Crystal; Case; Functional; Remark; Smallest-magnitude principal component of A(²⁷Al) [MHz]; ²⁷Al principal hyperfine constant A_ii (middle in magnitude) [MHz]; Largest-magnitude principal value of the ²⁷Al hyperfine tensor [MHz]
2H-AlN; Re_Al, charge -1, spin 5/2, about C3v symmetry, nucleus: Al with 4 N at 1.85 to 1.90 Å, 3.02 Å from the atom with the most spin, mean of 9 alike; HSE06; the isotropic part lacks core polarization; 2.28; 3.16; 3.95
θ-Al2O3; V_Al-V_O associate, charge -2, spin 1/2, on the Al site with 4 O at a mean 1.77 Å and the O site with 3 Al at a mean 1.83 Å, about Cs symmetry, nucleus: Al with 6 O at 1.81 to 2.08 Å, part of the defect, 7.56 Å from the atom with the most spin; HSE06; the isotropic part lacks core polarization; 0.30; 0.32; 0.47